Relaxed structures from a DFT study of the aqueous oxidation of the Ge-Ge bond of GeH-Ge at a corner of a ten-atom cage cut from germanium and capped with H, as on a (111) face (a cluster model of germanium) by HO2⁻; 3 further explicit waters

They can include metastable forms and fragments. Learned potentials proposed many of the starting structures.

The reactants' complex (10 Ge, 23 H and 5 O atoms, charge -1, singlet), relaxed in B3LYP-D4 in a continuum of water:
38
pbc="F F F"
Ge -0.362 -1.786 -1.472
Ge 1.839 -1.491 -0.463
Ge 2.057 -3.061 1.396
Ge 0.325 -2.612 3.058
Ge -1.872 -2.873 2.025
Ge -2.102 -1.302 0.168
Ge -1.875 0.958 1.059
Ge 0.342 1.249 2.035
Ge 2.109 0.766 0.422
Ge 0.566 -0.328 3.887
O -0.502 3.25 -4.152
O -0.366 2.329 -3.02
O 1.822 1.003 -3.63
O -2.781 1.264 -2.906
O 0.036 3.979 -0.997
H -0.508 -3.256 -1.944
H -0.52 -0.899 -2.728
H 2.943 -1.772 -1.519
H 3.459 -2.934 2.043
H 1.934 -4.519 0.885
H 0.466 -3.611 4.239
H -2.984 -2.626 3.076
H -2.051 -4.328 1.523
H -3.501 -1.468 -0.486
H -2.942 1.177 2.162
H -2.148 2.017 -0.034
H 0.497 2.702 2.562
H 2.124 1.811 -0.718
H 3.482 0.874 1.134
H -0.507 -0.041 4.968
H 1.945 -0.156 4.574
H 0.199 3.903 -3.988
H 0.979 1.495 -3.374
H 2.232 0.774 -2.783
H -2.918 1.043 -1.974
H -1.856 1.661 -2.934
H -0.121 3.322 -1.744
H 0.56 3.485 -0.35

The products' complex (10 Ge, 23 H and 5 O atoms, charge -1, singlet), relaxed in B3LYP-D4 in a continuum of water:
38
pbc="F F F"
Ge -3.551 0.496 -1.958
Ge -1.982 1.976 -0.816
Ge 0.073 2.219 -2.11
Ge 1.02 0.103 -2.876
Ge -0.664 -1.292 -3.949
Ge -2.49 -1.661 -2.381
Ge -1.668 -2.658 -0.309
Ge -0.439 -1.117 1.15
Ge -1.591 1.02 1.391
Ge 2.03 -1.174 -1.061
O 1.25 -0.746 0.535
O 2.177 1.798 1.332
O 3.075 -1.329 2.633
O 0.513 0.934 4.886
O 2.861 1.043 3.785
H -4.822 0.32 -1.091
H -4.005 1.114 -3.304
H -2.616 3.384 -0.656
H 1.13 3.012 -1.307
H -0.246 3.061 -3.372
H 2.163 0.412 -3.88
H -0.027 -2.633 -4.388
H -1.203 -0.602 -5.226
H -3.523 -2.64 -3.002
H -2.876 -3.128 0.54
H -0.816 -3.914 -0.609
H -0.155 -1.79 2.518
H -0.81 1.982 2.315
H -2.956 0.74 2.067
H 3.514 -0.834 -0.805
H 1.861 -2.702 -1.227
H 2.477 1.573 2.265
H 3.061 -0.443 3.111
H 2.452 -1.193 1.888
H 1.449 1.004 4.487
H -0.074 1.239 4.179
H 3.595 1.476 4.244
H 1.815 0.949 1

An intermediate (10 Ge, 23 H and 5 O atoms, charge -1, singlet), relaxed in B3LYP-D4 in a continuum of water:
38
pbc="F F F"
Ge -2.892 -2.639 1.209
Ge -0.7 -3.701 1.387
Ge 0.317 -3.787 -0.828
Ge 0.676 -1.512 -1.656
Ge -1.562 -0.542 -1.848
Ge -2.625 -0.369 0.343
Ge -1.218 0.864 1.913
Ge 1.044 -0.075 1.925
Ge 0.756 -2.352 2.807
Ge 2.289 -0.142 -0.34
O 2.714 2.829 -0.68
O 2.165 1.797 0.246
O 1.015 4.812 0.147
O 1.001 2.404 -2.786
O -0.973 3.494 -1.215
H -3.816 -3.47 0.281
H -3.585 -2.608 2.597
H -0.858 -5.137 1.961
H -0.584 -4.592 -1.803
H 1.662 -4.557 -0.753
H 1.217 -1.637 -3.117
H -2.443 -1.455 -2.745
H -1.542 0.836 -2.553
H -4.024 0.295 0.204
H -1.198 2.368 1.522
H -1.908 0.817 3.306
H 1.778 0.66 3.099
H 2.123 -3.084 2.927
H 0.178 -2.334 4.25
H 3.068 0.452 -1.59
H 3.406 -1.137 0.168
H 2.193 3.617 -0.379
H 1.142 5.684 -0.257
H 0.232 4.423 -0.317
H 0.873 1.449 -2.893
H 1.709 2.492 -2.1
H -0.343 3.03 -1.821
H -1.288 2.806 -0.608
